Compound  Symmetry  Case  Functional  Remark  Result
AlZn2MgCa  I-4m2, tetragonal  +0.75% (001) biaxial strain  hybrid DFT (HSE06)  -  D(E) averaged from about 0.2 eV below to about 0.2 eV above EF 0.401 states/eV per atom; strain energy Es 0.504 meV/atom; mean in-plane normal stress in the tension-positive convention 0.446 GPa
GdSiO  C2/m  -  DFT (PBEsol)  -  calculated bandgap 0.49 eV
Mg2NbO3  C2/m  -  DFT (PBEsol)  doubtful: it relaxed to a cell whose proportions differ from the given one's by over 8%  D(E) averaged from about 0.4 eV below to about 0.4 eV above EF 0.333 states/eV per atom; largest normal-mode wavenumber at the simulation cell's Brillouin-zone center 555.9 cm⁻¹
Ag3CuNi  Cm, monoclinic  at a pressure of 4 GPa  r2SCAN+rVV10  -  average volume per atom 14.1 A^3/atom